monoclinic SiS2 (#5); HSE; calculated minimum direct energy gap 3.92 eV; calculated Eg (with SOC) 3.70 eV